Calculated properties

Formula	Symmetry	System	Method	Result
NbSiSb	P4/nmm	electrons	HSE06 + spin-orbit coupling	Seebeck coefficient at 600 K and a carrier concentration of 1e+18 cm⁻³ -12 uV/K; Seebeck coefficient at 600 K and a carrier concentration of 1e+19 cm⁻³ -12 uV/K; Seebeck coefficient at 600 K and a carrier concentration of 1e+20 cm⁻³ -13 uV/K; Seebeck coefficient at 600 K and a carrier concentration of 1e+21 cm⁻³ -10 uV/K
trigonal ordered YInSe₀.₅S₁.₅	P3m1	-	r2SCAN+rVV10 and r2SCAN	frequency of the most intense Raman mode 201 1/cm; percentage contribution of the strongest mode to the total integrated Raman intensity 37; Raman efficiency of the strongest peak 730 ×10⁻⁹ per cm per sr; Raman efficiency (total) 2000 ×10⁻⁹ per cm per sr; average electronic contribution to the dielectric constant 7.92
tetragonal ordered Ba₀.₂Sr₀.₈Te	I4/mmm	-	r2SCAN+rVV10	specific heat at constant volume at 298 K 0.217 J g⁻¹ K⁻¹
orthorhombic Ag₂BaGeS₄	I222	-	r2SCAN	max. polar LO freq. 404 1/cm